{"compound": "Cu (111), bare", "system": "full inhibitor layer of HCOOH (bound by HCOOH → CHO2* + ½ H2), 1.48 nm² periodic slab, molecular surface concentration 6.7 nm⁻²", "method": "r²SCAN+rVV10", "mean d(O-Cu) of the bonds to the surface [angstrom]": 2.06, "mean Bader charge of the largest adsorbed fragment of a molecule [e]": -0.64, "difference in cell dipole moment, inhibited minus uninhibited surface (positive if its positive end points outward) [e Å]": 0.84}